Relaxed structures from a DFT study of the gas-phase insertion ScCp2Cl + SiCl2 → Sc(SiCl3)Cp2

They can include metastable forms and fragments. Learned potentials proposed many of the starting structures.

A free molecule (10 C, 3 Cl, 10 H, 1 Sc and 1 Si atoms, singlet), relaxed in ωB97X-D3(BJ):
25
pbc="F F F"
Sc -0.157 -0.108 0.029
C 2.015 -1.181 -0.119
H 2.689 -1.135 0.736
C 1.049 -2.187 -0.366
H 0.844 -3.05 0.27
C 0.392 -1.874 -1.584
H -0.413 -2.445 -2.045
C 0.946 -0.671 -2.086
H 0.659 -0.179 -3.014
C 1.943 -0.235 -1.175
H 2.555 0.662 -1.275
C 0.45 0.302 2.337
H 1.01 -0.455 2.888
C -0.961 0.414 2.272
H -1.682 -0.259 2.738
C -1.278 1.529 1.46
H -2.28 1.877 1.209
C -0.058 2.12 1.035
H 0.033 2.992 0.386
C 1.007 1.367 1.577
H 2.07 1.56 1.428
Cl -2.554 -1.163 -0.274
Si -2.101 0.566 -1.608
Cl -2.437 -0.241 -3.487
Cl -3.743 1.794 -1.331

The reactants' complex (10 C, 3 Cl, 10 H, 1 Sc and 1 Si atoms, singlet), relaxed in ωB97X-D3(BJ):
25
pbc="F F F"
Sc -0.101 -0.005 -0.225
C 1.94 -0.416 -1.521
H 2.368 0.409 -2.092
C 2.227 -0.732 -0.173
H 2.933 -0.208 0.471
C 1.433 -1.854 0.191
H 1.423 -2.345 1.164
C 0.662 -2.225 -0.934
H -0.064 -3.038 -0.975
C 0.966 -1.331 -1.99
H 0.507 -1.328 -2.979
C 0.434 0.391 2.123
H 1.308 -0.093 2.559
C 0.418 1.651 1.478
H 1.275 2.311 1.335
C -0.919 1.916 1.073
H -1.269 2.8 0.544
C -1.714 0.811 1.441
H -2.778 0.701 1.239
C -0.875 -0.144 2.077
H -1.189 -1.111 2.472
Cl -0.484 1.696 -2.121
Cl -3.633 2.12 -1.278
Si -2.566 0.908 -2.635
Cl -2.301 -0.883 -1.242
